At the r2SCAN level, neutral interstitial copper in rhombohedral Cd7HgS7Se (R3m, #160) (pure-element reservoirs, 48-atom supercell) (remark: doubtful) shows a formation enthalpy of 1.57 eV.